Calculated properties

InAg3Cu (space group Pnma, orthorhombic) | r²SCAN | enthalpy of formation: 0.04 eV per atom
GaMnGe (space group Immm, orthorhombic) | r²SCAN | bulk modulus K: 70 GPa
ZrAg2TeO6 (space group R-3, rhombohedral) | HSE06 | enthalpy of formation: -1.47 eV per atom
SrMgCoP2O8 (space group P-1, triclinic) | r2SCAN+U | G-modulus: 41 GPa | tensile modulus: 106 GPa
InNdBaO4 (space group P21/c, monoclinic), neutral vacancy on the O sublattice, oxygen-rich environment | r²SCAN | formation enthalpy: 4.52 eV
AgPt6KB2 (space group P6/mmm, hexagonal) | r²SCAN | calculated E_gap: 0.00 eV
Li3Zn2Ga9 (space group Immm), (013) surface | RPBE (remark: relaxed again to a volume 9% larger than its try's) | adsorption energy of atomic hydrogen at the GGA-RPBE level: 0.24 eV | E_ads of OH (RPBE): -0.68 eV | ΔE(*H) − ΔE(*OH) (GGA-RPBE): 0.93 eV
Ga9Ru5Y2 (space group I4/mmm, tetragonal), (114) surface | r²SCAN | specific surface energy: 1.62 J m⁻²
TaTiKO5 (space group Pnma, orthorhombic) | r²SCAN | V/N: 14.2 A^3/atom
SnZrTe4 (space group Cmc21, orthorhombic) | HSE06+D3 | calculated minimum vertical gap between the valence and conduction bands: 0.46 eV | calculated band gap with SOC: 0.30 eV | crystallographic density Dx: 6.85 g/cm^3 | E_hull (compound itself excluded from the hull): 27 meV per atom
ordered Hf0.5Ti2.5N2 (space group C2/m, monoclinic), (100) surface | RPA, on RPBE's structures | CO adsorption energy (RPA): -3.75 eV
Co4Ni (space group I4/m) | r²SCAN | V/N: 10.7 A^3/atom
K3V5O14 (space group P31m) | r²SCAN | enthalpy of formation: -2.54 eV per atom
chalcopyrite SnBeP2 | HSE06 | calculated minimum vertical gap between the valence and conduction bands: 1.77 eV | calculated band gap with SOC: 1.61 eV
Al24Ga7SbN32 (space group Cm, monoclinic), (100) surface | r²SCAN | specific surface energy: 1.82 J m⁻²
Ti8CN7 (space group Fm-3m) | PBEsol | crystallographic density Dx: 5.47 g/cm^3 | E_hull (compound itself excluded from the hull): 1 meV per atom | density of states at the Fermi level: 0.38 per eV per atom
CaZnSiO4·H2O (space group Cc, monoclinic) | r²SCAN | magnetic moment per atom: 0.00 Bohr magnetons per atom
CaFe2O4-type Ho2BaO4 | the study of doping limits (r2SCAN, against HSE06's band edges) | n-type doping limit below the conduction band minimum: 0.12 eV | p-type doping limit above the VBM: 0.65 eV
Sc2CdTe4 (space group Fd-3m, cubic) | HSE06 | calculated E_gap: 0.53 eV
Y3Si6N11 (space group P4bm, tetragonal) | r2SCAN+rVV10 | calculated E_gap: 3.45 eV
AlAgPd2 (space group P4/mmm, tetragonal) | RPA on RPBE's orbitals, for r2SCAN's lowest face | E_surf (RPA): 1.47 J m⁻²
Au3Zr2 (space group P4/nmm, tetragonal), (110) surface | r2SCAN+rVV10 | WF: 4.35 eV
Ga4Pd7Sm3 (space group C2/m, monoclinic), (112) surface | RPBE | adsorption energy of atomic carbon at the GGA-RPBE level: 3.07 eV
Al40GaSc23O96 (space group C222, orthorhombic) | r²SCAN | V/N: 9.9 A^3/atom
rock-salt InAs (space group Fm-3m) | r2SCAN+rVV10 | magnetic moment per atom: 0.00 Bohr magnetons per atom
Sn3Zr5S (space group P63/mcm, hexagonal), (10-10) surface | r²SCAN | specific surface energy: 1.67 J m⁻²
Ti6C5 (space group C2/m, monoclinic), (10-1) surface | r²SCAN | specific surface energy: 2.02 J m⁻²
IrSc16C8 (space group P-3m1, trigonal) | r²SCAN | enthalpy of formation: -0.57 eV per atom
Ga3Nb12Ge (space group Pmmm, orthorhombic) | r²SCAN | γ (most stable face and termination): 1.93 J m⁻² | WF of the most easily formed facet in its most stable termination: 4.05 eV
Er7LaNa24Br48 (space group P-1, triclinic) | r2SCAN+rVV10 | enthalpy of formation: -1.93 eV per atom
La4WSi5O18 (space group P1) | r²SCAN | bulk modulus K: 77 GPa
FeBi7Sb24S48 (space group P1, triclinic) | PBE0 | electronic band gap at the PBE0 level: 2.04 eV